DFT results

At the ωB97M-V/SMD//B3LYP-D4 level, the aqueous cleavage of the B-N bond of B(NH2)2-NHB(NH2)2 (a cluster model of boron nitride) by HF (3 further explicit waters, etchant at 1 mol/L, associative path) (remark: this method missed its lab check) shows a ΔE_elec of the adduct intermediate Int3 vs. separated reactants of -60.2 kJ mol⁻¹, an E_elec rel. to isolated reactants (TS4, B-N breaking) of -33.3 kJ mol⁻¹ and a ΔE_elec of the product complex vs. separated reactants of -115.7 kJ mol⁻¹. At the RPBE//rev-vdW-DF2 level, the reaction SiH3CH3* → CH3* + SiH3* on Co/Si-terminated CoSi(100) precovered with 13.7 Si per nm² (1.17 nm² cell) (remark: the reactant is unbound in this method, so this means little) shows a reaction barrier measured from the adsorbed reactant of 2.02 eV. At the RPBE//rev-vdW-DF2 level, CO on the Al-precovered (11.9 atoms nm⁻²), Al/Rh-terminated RhAl(110) surface (supercell area of 1.01 nm²) (remark: the same calculation in rev-vdW-DF2 missed its lab check on clean surfaces; the surface itself rearranges) shows an adsorption energy E_ads (negative = bound) of -0.08 eV and a weakening of adsorption relative to the clean surface (positive if weaker) of 1.45 eV. According to r2SCAN with semicore states, an In atom (bonded to 5 O at 2.09 to 2.17 Å) in a-In–Ga–Zn–O with cation ratio In:Ga:Zn = 2:3:1 (defect-free, melt-quenched sample 8) (remark: such values missed their lab check, which had only other elements; a learned potential made the glass) has a C_Q(¹¹⁵In) of 139 MHz. At the rev-vdW-DF2 level, an ordered monolayer of the alkyne C10H18 (R-C≡CH → RCC* + ½ H2, R = octyl) on bare Ni(111) (5.5 molecules per nm², 2 per cell) (remark: not checked against measurements; uncertain by about 0.2 μB) shows a spin moment change Δm_s of the FM slab on coating of -1.2 μB per molecule. According to HSE, zinc substituting for silicon near the interface of amorphous SiO2 on amorphous InGaZnO4 (5.7 Å from interface 2 in a-SiO2, coordinated by 4 O) (remark: one site in one model; a metastable level; includes a wider rearrangement of the stack; this method missed its lab check) has an ε(-1/-2) − E_VBM, a-InGaZnO4 of 2.00 eV, a trap level (-1/-2) below E_C of a-InGaZnO4 of 0.62 eV, an ε(-1/-2) − E_VBM, a-SiO2 of 2.79 eV and a trap level (-1/-2) below E_C of a-SiO2 of 4.69 eV. According to DD-PBE0 on HSE06 geometries, a La substitutional on Zr in zircon (ZrSiO4) (charge 0, spin 1/2, about C1 symmetry, nucleus: Si with 4 O at 1.59 to 1.65 Å, 1.65 Å from the atom with the most spin) (remark: the defect's images may have set the spin's place) has a spin density integrated over the atom's Voronoi cell of -0.008 electrons. At the r²SCAN level, a Ga atom (neighbours O at 1.85, 1.85 and 1.88 Å; nearest metal Ga at 2.78 Å; 1.86 Å from the defect) with the most spin in its sphere at an O vacancy holding one H (charge 0; as H on metal; the missing O was bonded to 1 Ga and 2 Zn; nearest metals Zn at 1.8 Å, Ga at 1.9 Å, Zn at 2.0 Å, Zn at 2.7 Å and Zn at 3.3 Å) in amorphous InGaZnO4 (remark: not checked against measurements; a learned potential made the glass; it may ionize in a larger cell; this method's Ga and In couplings were 30 to 70% too small in two measured radicals; the isotropic part lacks core polarization; this form is never the stable one in HSE06) shows an A_iso(⁶⁹Ga) of 2459 MHz, a smallest-magnitude principal value of the ⁶⁹Ga hyperfine tensor of 2383 MHz, a gallium-69 principal hyperfine parameter A of intermediate magnitude of 2384 MHz and a principal ⁶⁹Ga HFCC (largest in magnitude) of 2608 MHz. At the r2SCAN+rVV10 level, wurtzite-type Al0.75Sc0.25N containing 4.17 at.% substitutional phosphorus on an anion basis (0 GPa, one Al36Sc12P2N46 quasirandom supercell, spatially uniform +P to −P switching through P6_3/mmc) (remark: this method missed its lab check; real films switch at far lower fields) shows an ideal coercive field from the steepest point of the switching energy profile, forward of 22.3 MV/cm and an E_c (intrinsic, max. path slope, backward) of 19.6 MV/cm. At the optB88-vdW//rev-vdW-DF2 level, the reaction Cu(hfac)2* → Cu(hfac)* + hfac* on Al/Cu-terminated θ-CuAl2(101) (hfac: hexafluoroacetylacetonate) (remark: the same calculation in rev-vdW-DF2 missed its lab check; the program warned about an electronic state; it probably has a faster way to split; no saddle was found on the path; further bonds break past the saddle; the top lies below the separated reactants or products) shows a highest energy on the proposed pathway, relative to the vapor-phase reactant of -4.32 eV. According to r2SCAN+rVV10, a single Ag adatom at a triangular-microfacet step edge (B step) on the (0001) face of Ti (remark: this method missed its lab check on metal adatoms) has an adsorption energy at the base of the step, with respect to an isolated atom (negative means binding) of -3.421 eV. According to RPBE-D3(0) on r2SCAN+rVV10 geometries, 1H-WS2 monolayer (free-standing) with two nearest-possible S vacancies on opposite faces, plus one Cl atom (remark: r2SCAN+rVV10 missed the one such barrier measured; bonds of the sheet break open; the atom probably desorbs more easily than it passes; partly strain, at r2SCAN+rVV10's lattice constant) has an activation energy for crossing the sheet from the site where it lands of 3.96 eV. At the RPBE on r2SCAN geometries level, interstitial Fe in Ta2C [P-3m1] (remark: not checked against measurements) shows a heat of solution of Fe from bulk iron of 4.19 eV. At the r2SCAN molecular dynamics level, one impact of a neutral 15 eV Ar atom on initially bare W(110) after adding 14.2 O per nm² (normal incidence (polar angle 0°), impact parameter 0.1 Å to the highest atom (O), 0.11 Å to O 1.2 Å above the top and 1.60 Å to W at the top, slab temperature 0 K, depths below the host's topmost atom, negative above) (remark: one trajectory, not a mean) shows a change in potential energy ΔU at t = 1.3 fs of -0.02 eV, a change in potential energy ΔU at t = 8.9 fs of 0.10 eV, a change in potential energy ΔU at t = 16.6 fs of 1.43 eV, a change in potential energy ΔU at t = 26.3 fs of 6.85 eV, a change in potential energy ΔU at t = 28.1 fs of 7.62 eV and a change in potential energy ΔU at t = 67.9 fs of 5.87 eV. According to r²SCAN, Nb at the Rh(111)/TiN(111) coincidence interface with Ti-terminated TiN (A = 1.00 nm² per solute, coincidence lattice of 16:13 surface meshes, azimuthal rotation 13.9°, TiN strained by -0.4% and -0.4%) (remark: this method missed its lab check; an idealized interface, with no sites tried inside the TiN; the conductor would break within itself first) has a Rice-Wang change in work of separation per solute atom, solute on the Rh fracture surface (negative if embrittling) of -0.51 eV and an areal change in interface separation energy caused by the solute, solute left on the Rh surface of -0.08 J/m2. According to ωB97X-D3(BJ), the NbCl2F3···HCl precursor complex on the gas-phase protolysis pathway to NbCl3F2 + HF (spin singlet) has a ΔS with respect to the free reactants at 298 K and 1 bar of -124.1 J/(mol K) and a sum of Hirshfeld atomic charges Σq over the fragment from reactant 1 of -0.18 e. At the LDA level, single-layer AlGaSe2Te with the α-In2Se3 structure, layer sequence Se–Al–Te–Ga–Se from the bottom (optimized from a polar initial structure, lower metal tetrahedrally and upper metal octahedrally coordinated) (remark: not checked against measurements; rough, as the gap is nearly or fully closed; the polar form is unstable; another form is lower than the polar one; a negative gap means that bands overlap) shows a calculated energy band gap of -0.29 eV. According to r2SCAN+rVV10//rev-vdW-DF2, H transfer from adsorbed H2O to the surface, leaving adsorbed OH, on Ir(211) already bearing 1.6 MeCp ligands per square nanometer (supercell area of 1.82 nm²) (remark: the same calculation in rev-vdW-DF2 missed its lab check on clean surfaces' barriers; any barrier to entering the layer is left out) has a transition-state energy relative to the gas-phase reactant of -0.19 eV. At the r²SCAN level, B on Ga's site next to Mn on Ga's site in wurtzite GaN [P63mc] (charge +2, Cs symmetry, local vibrational mode: the 7th highest of 8 found about its light atoms, in a phonon gap) (remark: its lab check passed, but had no case like this) shows a Δω_harm (¹¹B→¹⁰B at defect B) of 3.7 cm^-1. According to r2SCAN ΔSCF on r2SCAN+rVV10 geometries, a Br atom (bonded to Si, and to Ru of the surface; one of 3 alike) of intact adsorbed SiBr4 on bare Ru(0001) (coverage 0.99 per nm²) (remark: its lab check passed, but had no case like this; at best metastable, as a reacted form is lower) has a Br 3d5/2 core-level binding energy relative to E_F (calibrated against one experimental peak) of 70.18 eV. At the RPBE ΔSCF on r2SCAN+rVV10 geometries level, a surface Ta atom (bonded to 5 N, and to N of the adsorbate; 0.3 Å below the adsorbate-free surface's top heavy atom; Ta-N 2.08 to 2.45 Å, Ta-adsorbate N 1.93 Å) beside reacted W(NtBu)2(NMe2)2 (split into C10H24N3W (on N and Ta) and C2H6N (on Ta)) on TaN(100) (cubic, clean, distorted) (adsorbed at a surface density of 0.65 × 10¹⁴ per cm²) (remark: its lab check passed, but had no case like this; the thin slab distorts; the surface is metastable, as it has a lower form; the slab is probably too thin, so it may be 0.4 eV off; its calibration, in a metal, may not carry over; other products may be lower) shows a Ta 4f7/2 core-level binding energy relative to E_F (calibrated against one experimental peak) of 24.40 eV. At the r2SCAN+rVV10 level, the reaction La-O + HCl → La-Cl + H-O of one molecule with one La-O bond in La2Si2O7 with an amorphous structure (attack at the La of one LaO6 unit, on a typical 2.46 Å bond whose leaving O is linked to 1 Si and 2 La at 120° and 132° to it) (remark: a learned potential made the glass; other bonds change too; the molecule falls apart with no barrier) shows a change in zero-point energy on reaction (from the free molecule and the empty glass) of 0.17 eV. According to LAK on r2SCAN geometries, an In atom (bonded to 6 O; 3.96 Å from the defect) at an O vacancy holding two H (charge +2; as one H on metal and a hydroxyl; the missing O was bonded to 3 In and 1 Ga; nearest metals In at 2.1 Å, Ga at 2.2 Å, In at 2.2 Å, In at 2.5 Å and In at 3.4 Å) in amorphous In-Ga-O with In:Ga = 3:1 (remark: such values missed their lab check, which had only other elements; a learned potential made the glass) has a C_Q(¹¹⁵In) of -248 MHz. At the LDA on r2SCAN+rVV10 geometries level, a slab of hexagonal wurtzite Zn0.67Mg0.33O(0001) in contact on both sides with the B-terminated surface of short-circuited TiB2(0001) electrodes (film thickness: 8 cation planes, alloy order: zigzag minority-cation chains, electrodes: AlB2-type TiB2 strained to the film, interfaces: abrupt, single domain) (remark: the same calculation in r2SCAN+rVV10 missed its lab check; the electrode is strained by up to 7.3%; an electrode reconstructed; carriers spilled into the film in r2SCAN+rVV10, so barriers and fields reflect a pinned band edge, not the interface; includes any change in the interface's bonding) shows a Φ_n(P away from electrode) − Φ_n(P toward electrode) of -2.07 eV.